| Crystal | Space group | Theory | Absolute value of eQV_zz/h at the arsenic nucleus [MHz] | Highest As NQR frequency [MHz] |
|---|---|---|---|---|
| Ba2CdZnAs2F2 | No. 115 | r²SCAN | 16.4 | 9.21 |